Task: estimate the optB86b-vdW result for cubic Zn4AgCu3Hf4Mg4 in P-43m (remark: doubtful).
Answer: density of states within about 0.4 eV of the Fermi level 0.377 states/eV per atom

Q: What does DFT-PBEsol give for cubic Cu7Ir in Fm-3m?
A: The density of states within about 0.4 eV of the Fermi level is 0.514 states/eV per atom.

Q: What does mBEEF give for the point defect P_C (site 3 of 7) in rhombohedral V2Ta3Hf2C7 in R3m (4.76% P)?
A: The density of states within about 0.4 eV of the Fermi level is 0.321 states/eV per atom.

Task: estimate the r2SCAN-L result for pyroxene-type FeGeO3.
Answer: density of states within about 0.4 eV of the Fermi level 0.195 states/eV per atom, spin polarisation near the Fermi level -96.82 % and largest spin moment on one atom 3.617 μB

Task: estimate the DFT-HSE06 result for cubic NiBaSb in P213.
Answer: density of states within about 0.4 eV of the Fermi level 0.506 states/eV per atom

Q: What does DFT-PBEsol give for the neutral point defect Rh_Y in trigonal ZnRhY in P31m (27-atom cell)?
A: The density of states within about 0.4 eV of the Fermi level is 0.505 states/eV per atom.

Task: estimate the DFT-r2SCAN result for the neutral point defect C_i in hexagonal GaPtSr in P-6m2 (24-atom cell).
Answer: density of states within about 0.4 eV of the Fermi level 0.588 states/eV per atom

Task: estimate the DFT (LDA) result for the point defect Cd_Mg in cubic GaCuLaMg in F-43m (1 in 8).
Answer: density of states within about 0.4 eV of the Fermi level 0.416 states/eV per atom